First-principles data

We ran r2SCAN+D3(BJ) on Br substituting for Se (3-fold site) in Sb8Se3 (space group C2/m) (1 in 9) and found that its energy of substitution is 0.0 eV. We ran r2SCAN+D4 on UB$_{2}$O$_{6}$ (space group C2/c) (remark: doubtful: differences from other cells or methods may come from unequal k-meshes, smearings or other settings) and found that its harmonic mean of the directional hole effective masses is 4.761 m_e. We ran PBEsol on Ti8Co3Ni (space group C2/m) (remark: doubtful: it relaxed to a cell whose proportions differ from the given one's by over 8%) and found that its DOS near E$_{F}$ (about ±0.4 eV) is 0.982 states/eV per atom, its spin polarization P close to the Fermi level is -0.05 %, its ω$_{max}$(Γ) of the simulation cell is 329.6 cm^-1, its maximum site-projected spin moment is 0.166 μB and its ΔH$_{mix}$ relative to Ti$_{2}$Co (I4/mmm) and Ti$_{2}$Ni (I4/mmm) is 0.676 meV/atom. We ran TM on LaAg$_{5}$ (space group P6/mmm) and found that its DOS near E$_{F}$ (about ±0.4 eV) is 0.627 states/eV per atom. When Zn substituting for Pd (site 4 of 5) in Sc3Pd12In (space group P4/mmm) (4.17% Zn) is calculated with r2SCAN, the lattice parameter a is 3.959 Å, the c-axis lattice parameter is 16.07 Å, the average nearest-neighbor distance at the 12-coordinate dopant site is 2.812 Å and the per-atom volume change ΔV/V$_{0}$ is -0.176 %. We ran evGW0@r2SCAN on InAlGa3Sb5 (space group Cm) (remark: doubtful) and found that its 589 nm extinction coefficient is 0.438. We ran PBEsol on a Vac$_{\mathrm{Nb}}^{0}$ center (next to 8 Nb) in Nb$_{3}$Mo (space group Fm$\bar{3}$m) (32-atom host supercell, Mo-rich regime) and found that its defect formation energy is 2.5 eV. We ran r2SCAN on the (110) surface plane of Y$_{4}$HfN$_{5}$ (space group I4/m) (16.0 Å thick) and found that its E$_{surf}$ is 1.9 J m-2. We ran PBEsol on a neutral Ag vacancy in Ti3AgCu4 (space group Pmm2) (32-atom cell, from the pure elements) and found that its defect formation energy is 1.2 eV. When the (10$\bar{1}$0) surface plane of Y$_{2}$RuIn$_{3}$ (space group P6$_{3}$/mmc) (10.0 Å thick) is calculated with LDA (remark: doubtful: it includes the strain energy of another functional's geometry), the E$_{surf}$ is 1.2 J m-2. We ran r2SCAN on the (010) surface of V7Ru5 (space group Cmmm) (6.3 Å film) and found that its electron work function is 4.8 eV. When Z-phase NbCrN is calculated with HSE06 (remark: doubtful: it includes the strain energy of another functional's geometry), the formation energy from the elements is -0.5 eV atom⁻¹.